Calculated properties

| Crystal | Space group | System | Theory | Result |
|---|---|---|---|---|
| ordered Ge₀.₅Si₀.₅O₂ | P2₁ | -0.8% biaxial strain in the (001) plane | MACE-MPA-0 (machine-learned potential) | strain energy per atom 0.325 meV atom⁻¹; average in-plane stress (tensile positive) -0.416 GPa |
| ordered Ge₀.₅Sn₂.₅N₄ | Pm | +3% shear strain between [001] and [010] | PET-OMat-S (machine-learned potential) | strain energy per atom 0.772 meV atom⁻¹; shear stress component 0.899 GPa |
| In2GaAlN4 | Cm | +2.4% biaxial strain in the (001) plane, other dimensions held | PET-OMat-S (machine-learned potential) | strain energy per atom 15.43 meV atom⁻¹; average in-plane stress (tensile positive) 7.267 GPa |
| Ti₂RuAl₃ | I4̄m2 | +2.4% biaxial strain in the (001) plane, other dimensions held | PET-OMat-S (machine-learned potential) | strain energy per atom 14.50 meV atom⁻¹; average in-plane stress (tensile positive) 6.018 GPa |
| SrTiO3 | P63/mmc | +1.2% biaxial strain in the (0001) plane | CHGNet 0.3.0 (machine-learned potential) | strain energy per atom 2.759 meV atom⁻¹; average in-plane stress (tensile positive) 2.895 GPa |
| anatase TiO₂ | I4₁/amd | +3% biaxial strain in the (100) plane, other dimensions held | PET-OMAD-S (machine-learned potential) | strain energy per atom 23.82 meV atom⁻¹; average in-plane stress (tensile positive) 10.37 GPa |
| ordered Cs₀.₅K₀.₅Br₀.₅I₀.₅ | P4mm | -2% biaxial strain in the (100) plane | PET-OMAD-S (machine-learned potential) | strain energy per atom 1.849 meV atom⁻¹; average in-plane stress (tensile positive) -0.305 GPa |
| rutile-type ZrO₂ | - | -0.75% biaxial strain in the (001) plane | rigid-ion Morse (force field) | strain energy per atom 2.023 meV atom⁻¹; average in-plane stress (tensile positive) -3.404 GPa |
| ScGeSbTe₄ | R3m | -2% biaxial strain in the (0001) plane | rVV10 | strain energy per atom 5.598 meV atom⁻¹; average in-plane stress (tensile positive) -1.448 GPa |
| InGa₂Al₃P₆ | Cm | +1.6% uniaxial strain along [001], other dimensions held | GFN1-xTB (tight binding) | strain energy per atom 1.806 meV atom⁻¹; σ (uniaxial, tension positive) 1.604 GPa |
| Zn4GeSiO8 | I-4 | +3.6% shear strain between [001] and [100] | DFT-LDA | strain energy per atom 2.718 meV atom⁻¹; shear stress component 2.167 GPa |
| Bi₃SbSe₃Te₃ | Cm | +3% biaxial strain in the (001) plane | r2SCAN meta-GGA | strain energy per atom 6.945 meV atom⁻¹; average in-plane stress (tensile positive) 1.083 GPa |
| Hf4Ni7Ge6 | Im-3m | -0.8% uniaxial strain along [001] | MACE-MPA-0 (machine-learned potential) | strain energy per atom 0.622 meV atom⁻¹; σ (uniaxial, tension positive) -1.722 GPa |
| β-TaNO | P21/c | +2% uniaxial strain along [100] | GGA-PBE | strain energy per atom 4.133 meV atom⁻¹; σ (uniaxial, tension positive) 6.257 GPa |
| orthorhombic LaScO3 | Pnma | +2% biaxial strain in the (001) plane | PET-OMat-S (machine-learned potential) | strain energy per atom 8.165 meV atom⁻¹; average in-plane stress (tensile positive) 4.530 GPa |
| LiBiO₃ | R3̄c | +1% biaxial strain in the (0001) plane | MACE-MPA-0 (machine-learned potential) | strain energy per atom 1.457 meV atom⁻¹; average in-plane stress (tensile positive) 1.850 GPa |
| ordered Cd₀.₅Hg₀.₅S₀.₅Se₀.₅ | P3m1 | +0.8% uniaxial strain along [0001] | GGA-PBEsol | strain energy per atom 0.301 meV atom⁻¹; σ (uniaxial, tension positive) 0.509 GPa |
| Ti₃VO₈ | Cmmm | +2.4% biaxial strain in the (100) plane, other dimensions held | MACE-MPA-0 (machine-learned potential) | strain energy per atom 19.93 meV atom⁻¹; average in-plane stress (tensile positive) 11.84 GPa |
| CoB | Pnma | -0.75% biaxial strain in the (001) plane | CHGNet 0.3.0 (machine-learned potential) | strain energy per atom 0.802 meV atom⁻¹; average in-plane stress (tensile positive) -2.234 GPa |
| MgCdZnO3 | Imm2 | +3% uniaxial strain along [100] | GGA-PBE | strain energy per atom 3.353 meV atom⁻¹; σ (uniaxial, tension positive) 2.620 GPa |
| GeSi₂N₄ | Imma | +3.38% shear strain between [010] and [001] | GGA-PBEsol | strain energy per atom 9.050 meV atom⁻¹; shear stress component 9.684 GPa |
| SnGeSeTe | - | sheet, +1.6% uniaxial strain in its plane, at right angles to a shortest lattice vector, other dimensions held | DFT-LDA | strain energy per atom 0.982 meV atom⁻¹; 2D uniaxial stress σ (positive in tension) 0.467 N/m |
| ordered CdS₀.₂Te₀.₈ | R3m | -0.8% uniaxial strain along [11-20] | GGA-PBEsol | strain energy per atom 0.320 meV atom⁻¹; σ (uniaxial, tension positive) -0.328 GPa |
| t-Se | - | +2.25% shear strain between [1-100] and [0001] | DFT-LDA | strain energy per atom 1.687 meV atom⁻¹; shear stress component 1.023 GPa |